Task: estimate the r2SCAN meta-GGA result for the point defect Fe_Mn in Bi2Mn2Ca (P-3m1) (substitution level 1/12).
Answer: unit-cell parameter a 4.604 Å, c-axis lattice parameter 7.629 Å, average of the 7 shortest interatomic distances from the doping site 2.945 Å and volume change per atom -0.634 %

Q: What does DFT (PBEsol) give for the neutral point defect v_Cu (next to 3 Al and 9 Cu) in Al3Cu2Ag3 (P3m1) (32-atom cell, μi = μi(pure element))?
A: The E_form is 0.89 eV.

Q: What does HSE06 hybrid DFT give for the point defect La_Nb in A15 niobium-three-tin (substitution level 1/24)?
A: The ΔE_sub is 2.06 eV.

Task: estimate the DFT (PBEsol) result for Ge substituting for Bi (6-fold site) in pilsenite (Bi4Te3) (R-3m) (1 in 16).
Answer: ΔE_sub 0.37 eV

Q: What does r2SCAN meta-GGA give for the point defect Zn_Pt in Al2CuPtRu2 (P4/mmm) (substitution level 1/4)?
A: The average DOS within approximately ±0.4 eV of the Fermi level is 0.743 states/eV per atom.

Task: estimate the HSE06 hybrid DFT result for the point defect Se_P in Al6PAsSb4 (P1) (substitution level 1/4).
Answer: computed energy of the lowest unoccupied state relative to the highest occupied state 0.000 eV

Q: What does HSE06 hybrid DFT give for the (100) surface of Nb8V2Mo (C2/m) (22.6 Å film)?
A: The WF is 4.06 eV.

Task: estimate the HSE06+SOC result for V substituting for W (next to 5 S and 1 Te) in a sheet of W2S3Te (1 in 12) (remark: doubtful).
Answer: E_vac − E_VBM 5.95 eV

Q: What does SCAN+rVV10 give for CuCoHf2Ge2 (P3m1) (remark: doubtful: it includes the strain energy of another functional's geometry)?
A: The E_f is -0.67 eV atom⁻¹.

Task: estimate the v2-sregTM result for AlP3 (10-11) (R-3m) (10.2-Å-thick slab).
Answer: conduction band minimum below the vacuum level 4.01 eV

Task: estimate the AM05 result for the point defect S_O (next to 6 Ba) in NiBa3O4 (R-3c) (substitution level 1/16) (remark: doubtful: it includes the strain energy of another functional's geometry).
Answer: ΔE_sub 2.37 eV

Task: estimate the r2SCAN meta-GGA result for the point defect Zr_Ca in Ag16Ca6N (Im-3m) (substitution level 1/12).
Answer: unit-cell parameter a 9.770 Å, average distance from the dopant atom to the nearest neighboring atom 1.969 Å and volume change per atom -0.302 %

Q: What does DFT (PBEsol) give for AgFeY3 (P2_1/m)?
A: The elastic-constant Debye temperature TD is 192.4 K.

Q: What does r2SCAN meta-GGA give for the neutral point defect v_La (next to 5 As and 1 Bi) in La5As4Bi (I4/mmm) (supercell size: 30 atoms)?
A: The average DOS within approximately ±0.4 eV of the Fermi level is 0.228 states/eV per atom.

Q: What does HSE06+BSE give for a sheet of Cu2CrS4 (I-42m) (1 layer)?
A: The ground-state direct-exciton binding energy is 1.010 eV and the lowest bright exciton energy is 1.122 eV.

Q: What does DFT (PBEsol) give for Sn2PbS2Se (Cmc2_1)?
A: The unit-cell parameter a is 17.57 Å, the unit-cell edge length b is 5.972 Å, the c-axis lattice parameter is 5.944 Å, the theoretical density is 6.258 g/cc, the average nearest-neighbor distance is 2.776 Å and the shortest nearest-neighbor distance is 2.700 Å.